First-principles data

formula & space group & system & functional & remark & result \\
\hline
Mo((CH3)3CN)2Cl adsorbed on Mo(110) & - & - & rev-vdW-DF2 & this method missed its lab check; some starts fell apart, so it may be short-lived & formation energy relative to Mo(s), CH$_{4}$(g), NH$_{3}$(g), HCl(g) and H$_{2}$(g) 1.78 eV \\
gaseous RhCp(CO)(PF3) & - & - & ωB97M-V//PBE0-D3(BJ) & - & ground-state 2S+1 1 \\
gaseous ScCp & - & name: (cyclopentadienyl)scandium & ωB97M-V//ωB97X-D3(BJ) & not checked against measurements & vertical ionization energy 5.38 eV; first adiabatic ionization energy 5.33 eV; electron affinity (vertical) 0.59 eV; adiabatic electron affinity 0.66 eV; VDE (anion) 0.67 eV \\
diamond (C) & - & point defect Ir$_{\mathrm{C}}$, most stable geometry for each charge state & DFT (r2SCAN) & - & relaxation volume in charge state 0 14.2 Å³; formation energy sensitivity to equibiaxial tensile strain in the (001) plane for the defect with charge 0, ∂E$_{form}$/∂ε -712 meV/%; lowest slope of formation energy vs. tensile strain among defect orientations, uniaxial stress along [110], charge 0 -385 meV/%; dE_f/dε for uniaxial stress ∥ [110] (ε > 0 in tension, q = 0, max. over orientations) -317 meV/% \\
LiRhGa2 & Fm-3m & r2SCAN structure & DFT (r2SCAN) & - & average carrier speed at the Fermi level 9.59 ×10⁵ m/s \\
clean W(110) & - & reaction Hf(NMe2)4 → C8H23HfN4* + H* (by C-H scission; Hf(NMe2)4 = tetrakis(dimethylamido)hafnium) at a full inhibitor layer of methoxytrimethylsilane (bound by SiMe3(OMe) → SiC4H11O* + ½ H2; 2.7 per nm²), less one molecule per cell,, simulation cell cross-section 1.48 nm² & r2SCAN+rVV10 & - & interatomic distance between the reacting carbon and hydrogen atoms at the transition state 1.37 Å; interatomic distance between the reacting hydrogen and tungsten atoms at the transition state 1.89 Å; interatomic distance between the reacting carbon and tungsten atoms at the transition state 2.50 Å \\
zinc-blende Si$_{0.5}$Ge$_{0.5}$ & - & point defect Y$_{\mathrm{Si}}$, ordered alloy, charge state -1 & DFT (r2SCAN) & leaves out electrons in basins with no nucleus & mean Bader charge on 5 Si atoms at 4.6 Å from the defect centre 0.34 e; mean Bader charge on 2 Si atoms at 6.2 Å from the defect centre 0.35 e \\
gas-phase atomization of SiH to Si + H & - & - & CCSD(T)//ωB97X-D3(BJ) & not checked against measurements & energy required to break the bond at T = 0 K 3.05 eV \\
the gas-phase reaction Hf(OMe)4(NH2Me) → Hf(OMe)4 + MeNH2 & - & - & ωB97M-V//PBE0-D3(BJ) & not checked against measurements & bond dissociation enthalpy, ΔH_298 71.3 kJ/mol; ΔG$_{rxn}$ at 298 K and 1 bar 28 kJ/mol; ΔG$_{rxn}$ at 500 K and 1 bar -1 kJ/mol; ΔG$_{rxn}$ at 700 K and 1 bar -30 kJ/mol \\
bixbyite In$_{2}$O$_{3}$ & - & point defect Fe$_{\mathrm{In}}$, 6-fold O-coordinated In site, mean distance 2.19 Å, total magnetic moment 4 μB for q = +1 and 5 μB for q = 0 & DFT (r2SCAN) & - & offset ΔQ of the potential energy curve minima for charge states +1 and 0 2.10 amu^½ Å; peak atomic displacement for the +1/0 charge-state pair 0.16 Å \\
gas-phase reaction cyclo[C(CH2CH3)(SiI3)CHCHCHCH] → cyclo[C(CHCH3)CHCHCHCH] + SiHI3 & - & - & r2SCAN-D4//PBE0-D3(BJ) & not checked against measurements & Δ$_{r}$H(298 K) 112.4 kJ/mol \\
AlN(0001) slab with a mixed top termination of 75% Al–NH$_{2}$ and 25% Al–NH$_{3}$ & - & Al atom (bonded to 3 Cl, and to 3 N of the surface) of intact adsorbed AlCl3, adsorbed at an areal density of 1.00/nm² & HSE06 ΔSCF on r2SCAN+rVV10 geometries & its lab check passed, but had no case like this; the slab has an unscreened polarization field; the slab's own field lowers the top's lines by roughly 0.55 eV against the substrate's; its calibration, in a metal, may not carry over & Al 2p3/2 XPS peak position on a binding-energy scale zeroed at the adsorbate-free surface's vacuum level and calibrated with one measured line 77.54 eV \\
F solute at the (10$\bar{1}$2)[1$\bar{2}$10] STGB in hcp Ru & - & substitutional solute on the Ru site, 2.92 atoms nm⁻² & r2SCAN + Landauer transport & this method missed its lab check on pure metals' clean boundaries; may not be converged & ΔRA relative to the clean boundary 0.139 fΩ m²; area-normalized resistance 0.682 fΩ m²; 1 − T̄ (T̄ = mean electron transmission probability) 54.3 %; Landauer–Büttiker conductance per unit area 0.7955 ×10¹⁵ S/m² \\
aqueous In(OH)$_{2}$(H$_{2}$O)-OIn(OH)$_{2}$(H$_{2}$O) + Cl⁻ reaction (In–O cleavage, In$_{2}$O$_{3}$ cluster model) & - & with 3 extra explicit water molecules and 1 M etchant, route where the new group first attaches to the metal & PBE0-D3(BJ)/SMD//B3LYP-D4 & this method missed its lab check; the change with temperature is unreliable; the metal has fewer neighbors than in many solids, so may react far more easily than its film; the metal may hold too few waters; ωB97M-V's barriers on metals are below measured ones; forms with a further bridge, which can be much lower, were left out & log10 of the per-bond transition state theory rate in s⁻¹ at 80 °C in 1 M etchant 7.7 \\
tetragonal TiAl$_{3}$ & I4/mmm, #139 & La diffusion via vacancies, Al-site substitutional–vacancy pair, vacancy also on the Al site & optB86b-vdW on r2SCAN geometries & the same calculation in r2SCAN missed its lab check & E$_{a}$ for diffusion at constant c$_{v}$ 0.66 eV \\
water attack on cluster-modeled SiGe (Ge(GeH$_{3}$)$_{2}$(OH)-SiH$_{3}$) with Ge-Si bond rupture in aqueous solution & - & in pure water, 3 extra waters treated explicitly, direct reaction without adduct formation, not the most favorable pathway found & PBE0-D3(BJ)/SMD//B3LYP-D4 & this method missed its lab check; rough, as a constrained structure stands in for a saddle; ωB97M-V's barriers for Ge and SiGe are far above those from measured etch rates & Gibbs energy of activation at 25 °C taken as the largest increase from the reactants or any preceding minimum 161.7 kJ/mol \\